Computed values

[r²SCAN] ScAl7N8 (space group No. 8), cerium incorporated on the scandium sublattice (CeSc), ordered alloy (remark: this charge state isn't settled): closest cerium–nitrogen distance, charge state +2 = 2.13 angstrom, distance of the Ce atom from the lattice site, charge +2 = 0.17 angstrom